First-principles data

C4S6 in P21/c was studied in r2SCAN+rVV10, where its c-axis electron effective mass equals 1.3 m0, its b-axis electron effective mass equals 2.5 m0 and its electron effective mass perpendicular to the bc plane equals 4.2 m0. Within r2SCAN+rVV10, NaH2AsO4·H2O in P21/m is found to have a b-axis electron effective mass of 0.54 m0, an electron effective mass perpendicular to the bc plane of 0.54 m0 and a c-axis electron effective mass of 0.60 m0. C8H21O4PS in P-1 was studied in r2SCAN+rVV10, where its effective mass of electrons at an angle of 3° to [01−1] equals 1.8 m0, its effective mass of electrons at an angle of 5° to [011] equals 2.9 m0 and its conduction-band effective mass 5° off the bc-plane normal equals 8.1 m0. RhAs2 in P2_1/c was studied in r²SCAN, where its b-axis electron effective mass equals 0.29 m0, its electron effective mass m_e* at 28° from c equals 0.31 m0 and its conduction-band effective mass 28° off the bc-plane normal equals 0.98 m0. wittichenite-type Cu3SbS3 was studied in r²SCAN, where its c-axis electron effective mass equals 0.53 m0, its electron mass parallel to the a-axis equals 0.81 m0 and its b-axis electron effective mass equals 1.9 m0. Within r2SCAN+rVV10, Cs2KTaPo4 in I-42m is found to have an effective mass of electrons in the (001) plane of 0.77 m0 and a c-axis electron effective mass of 1.2 m0. Within r²SCAN, Tl2InPu3O12 in C2 is found to have an electron mass 11° off the ab-plane normal of 2.1 m0, a m_e* at 11° from a of 3.0 m0 and a b-axis electron effective mass of 4.3 m0. Within r2SCAN+rVV10, C16H12F4N2 in P21/c is found to have an electron effective mass m_e* at 12° from c of 1.1 m0 and a conduction-band effective mass 12° off the bc-plane normal of 5.9 m0. Within r²SCAN, Ba2ZrTiN4 in P4mm is found to have an effective mass of electrons in the (001) plane of 0.24 m0. K3HgF6 in P2_1/c was studied in r²SCAN, where its b-axis electron effective mass equals 13 m0, its electron mass 7° off the ab-plane normal equals 14 m0 and its m_e* at 7° from a equals 16 m0. C7H5FO2 in P2_1/c was studied in r2SCAN+rVV10, where its electron mass parallel to the a-axis equals 1.5 m0, its b-axis electron effective mass equals 5.2 m0 and its m_e* (⊥ ab) equals 50 m0. Within r²SCAN, NaLi2CoH6 in P-3m1 is found to have an effective mass of electrons in the (001) plane of 0.65 m0 and a c-axis electron effective mass of 0.84 m0.